Computed values

crystal	case	theory	remark	result
bare monoclinic HfO2(-111)	surface Hf atom (bonded to 6 O, and to O of the adsorbate; 1.3 Å below the adsorbate-free surface's top heavy atom) beside intact adsorbed EtOH, coverage 0.76 per nm²	HSE06 ΔSCF on r2SCAN+rVV10 geometries	its lab check passed, but had no case like this; its calibration, in a metal, may not carry over; less sure for a transition metal in a compound	core-level Hf 4f7/2 binding energy (from the vacuum level of the adsorbate-free surface, calibrated to one measured line) 21.63 eV
β-Si3N4(0001) surface with 6.0 NH2 and 6.0 NH groups per nm²	Hf atom (in C3H9HfO3; bonded to 3 O, and to 4 N of the surface) of the adsorbed product of the step N-H* + Hf(OMe)4 → N-Hf(OMe)3* + MeOH, coverage 0.67 per nm²	PBEsol ΔSCF on r2SCAN+rVV10 geometries	its lab check passed, but had no case like this; its calibration, in a metal, may not carry over; the product may have lower forms; less sure for a transition metal in a compound	core-level Hf 4f7/2 binding energy (from the vacuum level of the adsorbate-free surface, calibrated to one measured line) 19.16 eV
Cl-terminated Si(100)-(2×1) (one Cl per dimer atom)	Hf atom (in C11H13Hf; bonded to 11 C, and to Cl of the surface) of reacted HfCp2Me2 (split into C11H13ClHf (with Cl from the slab, with no bond to the surface) and CH3 (on Si)), coverage 0.85 per nm²	PBEsol ΔSCF on r2SCAN+rVV10 geometries	its lab check passed, but had no case like this; its calibration, in a metal, may not carry over; other products may be lower; less sure for a transition metal in a compound	core-level Hf 4f7/2 binding energy (from the vacuum level of the adsorbate-free surface, calibrated to one measured line) 20.71 eV
α-cristobalite SiO2(101) with 4.9 Q³ silanols/nm²	Hf atom (in Cl3HHfLaO2; bonded to O and 3 Cl, and to O of the surface) of the adsorbed product of the step La-O-H* + HfCl4 → La-O-HfCl3* + HCl (earlier: LaCp3 binds at O-H and loses Cp as CpH, then H2O replaces the grafted group's Cp with OH, releasing CpH (twice)), coverage 0.61 per nm²	r2SCAN ΔSCF on r2SCAN+rVV10 geometries	its lab check passed, but had no case like this; its calibration, in a metal, may not carry over; the product may have lower forms; less sure, as electrons probably drifted into a level that the hole pulls down; less sure for a transition metal in a compound	core-level Hf 4f7/2 binding energy (from the vacuum level of the adsorbate-free surface, calibrated to one measured line) 22.45 eV
(111) surface of TiN with a full oxygen overlayer where the next nitrogen layer would lie and hydrogen on every third oxygen atom	Hf atom (bonded to 4 I, and to O of the surface) of intact adsorbed HfI4, coverage 1.08 per nm²	PBEsol ΔSCF on r2SCAN+rVV10 geometries	its lab check passed, but had no case like this; an idealized termination; its calibration, in a metal, may not carry over; less sure for a transition metal in a compound	core-level Hf 4f7/2 binding energy (from the Fermi level, calibrated to one measured line) 16.34 eV
O(2×2)/Ru(0001) surface with hcp-site O at 1/4 ML coverage	Hf atom (bonded to 4 O, and to O and Ru of the surface) of intact adsorbed Hf(OMe)4, coverage 0.99 per nm²	PBEsol ΔSCF on r2SCAN+rVV10 geometries	its lab check passed, but had no case like this; its calibration, in a metal, may not carry over; less sure for a transition metal in a compound	core-level Hf 4f7/2 binding energy (from the Fermi level, calibrated to one measured line) 15.22 eV
hydroxylated MgO(111) surface with 13.1 bridging OH groups per nm²	Hf atom (bonded to 4 Cl, and to 3 O of the surface) of intact adsorbed HfCl4, coverage 1.09 per nm²	PBEsol ΔSCF on r2SCAN+rVV10 geometries	its lab check passed, but had no case like this; its calibration, in a metal, may not carry over; less sure for a transition metal in a compound	core-level Hf 4f7/2 binding energy (from the vacuum level of the adsorbate-free surface, calibrated to one measured line) 19.46 eV